DFT results

CsRbSn2O3 (R-3m), wavelength: 580, thickness: 600, diameter: 10, bias: 0.5, gap: HSE06, bands: semilocal / HSE06, with r²SCAN's spin-orbit correction / computed photodiode band gap: 1.61 eV
SnTh3O8 (Pca21, no. 29), wavelength: 248, thickness: 2000, diameter: 80, bias: 5, gap: HSE06, bands: semilocal / HSE06, with r²SCAN's spin-orbit correction / computed photodiode band gap: 4.05 eV
Li2AuAlAs2 (I-42d), wavelength: 780, thickness: 2500, diameter: 30, bias: 5, gap: HSE06, bands: semilocal / HSE06, with r²SCAN's spin-orbit correction / computed photodiode band gap: 0.84 eV
Cs8Ga27Sb19 (R3), wavelength: 670, thickness: 2000, diameter: 20, bias: 3, gap: HSE06, bands: semilocal / HSE06, with r²SCAN's spin-orbit correction / computed photodiode band gap: 0.94 eV
Se8S (C2, no. 5), wavelength: 580, thickness: 500, diameter: 5, bias: 0, gap: HSE06, bands: semilocal / HSE06, with r²SCAN's spin-orbit correction / computed photodiode band gap: 1.70 eV
Ca2Ga2O5 (Pnma), wavelength: 248, thickness: 2000, diameter: 80, bias: 5, gap: HSE06, bands: semilocal / HSE06, with r²SCAN's spin-orbit correction / computed photodiode band gap: 4.05 eV
CeTh4O10 (I4/mmm) / HSE06, with r²SCAN's spin-orbit correction / computed photodiode band gap: 3.29 eV
CdGaAsS (Pmn21), wavelength: 530, thickness: 600, diameter: 10, bias: 0.5, gap: HSE06, bands: semilocal / HSE06, with r²SCAN's spin-orbit correction / computed photodiode band gap: 1.53 eV